Simulation summary

Task: estimate the HSE06 result for ZnPtSn [F-43m].
Answer: elastic modulus C44 31.03 GPa, Hill-averaged Poisson ratio 0.398, polycrystalline P-wave velocity 3.783 km s⁻¹, polycrystalline transverse sound velocity 1.559 km s⁻¹ and θD from elastic constants 194.8 K

Q: What does PBEsol give for Si3Ge5O16 [P1] (under 1.5 GPa pressure)?
A: The volume is 12 Å³ per atom.

Q: What does r2SCAN give for Ag2HgSnS2Te2 [Fmm2]?
A: The cell length a is 8.507 angstrom, the unit-cell edge length b is 8.902 angstrom, the lattice parameter c is 12.32 angstrom, the crystallographic density Dx is 6.084 g/cm^3 and the ⟨dNN⟩ is 2.584 angstrom.

Q: What does r2SCAN+D3(BJ) give for CaBi4O6Br2 [I4/mmm]?
A: The crystallographic density Dx is 7.826 g/cm^3, the ⟨dNN⟩ is 2.393 angstrom, the cell length a is 3.904 angstrom, the lattice parameter c is 31.51 angstrom and the average Ca-site bond length (8 nearest neighbors) is 2.442 angstrom.

Q: What does HSE06 give for Ca2ScBiO6 [Fm-3m]?
A: The calculated bandgap energy is 4.2 eV.

Task: estimate the LDA result for SbS [C2/m].
Answer: density of states within about 0.2 eV of the Fermi energy 0.155 states/eV per atom and mean Fermi velocity ⟨vF⟩ 4.175 10⁵ m/s

Q: What does r2SCAN give for Y2O [P-3m1]?
A: The θD from elastic constants is 330.8 K.

Q: What does LDA give for Mn2CrSe6 [C2/m]?
A: The magnetic moment is 0.9 μB per atom.

Q: What does GW (G0W0@PBE) give for InAlS3 [R3c] ((0001)-plane biaxial strain: +2%, cell clamped out of plane)?
A: The calculated bandgap energy is 2.2 eV.

Task: estimate the r2SCAN result for W2MoCo3 [Pmm2].
Answer: cell length a 2.671 angstrom, unit-cell edge length b 3.537 angstrom, lattice parameter c 8.238 angstrom, crystallographic density Dx 13.66 g/cm^3, ⟨dNN⟩ 2.545 angstrom and shortest Mo–neighbor distance in the first coordination shell 2.601 angstrom

Q: What does PET-OMat-S (machine-learned potential) give for Zr2CdC [P6_3/mmc]?
A: The formation enthalpy is -0.6 eV atom⁻¹.

Task: estimate the TASK result for H4Pb2CuO4I2 [P4mm].
Answer: magnetic moment 0.1 μB per atom

Q: What does OFR2 give for CoV [Pm-3m]?
A: The magnetic moment is 1.0 μB per atom.

Q: What does HSE06 give for CsRbBr2F4 [R-3m]?
A: The formation enthalpy is -1.8 eV atom⁻¹.

Q: What does PBEsol give for Sc2Zr2O7 [Fd-3m]?
A: The formation enthalpy is -3.4 eV atom⁻¹.

Q: What does HSE06 give for MnAl2 [P4/mmm] (remark: doubtful: it includes the strain energy of another functional's geometry)?
A: The formation enthalpy is 0.1 eV atom⁻¹.